First-principles data

At the r²SCAN with HSE06 band edges level, the NiSi/GaAs(001) contact (remark: this method failed a lab check: a barrier's change between two contacts on one III–V crystal; this method failed a lab check: a barrier's change between two nitrides or other such compounds on Si or Ge) shows an electron barrier of 0.519 eV and a hole barrier of 0.706 eV. According to r²SCAN, Aurivillius-phase SrBi2Nb2O9 (Cmc21) has a bulk modulus of 72 GPa. According to r²SCAN+rVV10, P4/mmm MnGa(101) on R-3 La4Ti3O12(01-12) (remark: this method failed a lab check: work of separation) has a work of separation of 1.10 J/m². According to r²SCAN+rVV10 with HSE06 band edges, a Cu3Au(111)/paratellurite-type TeO2(101) stack has an electron barrier of 1.52 eV.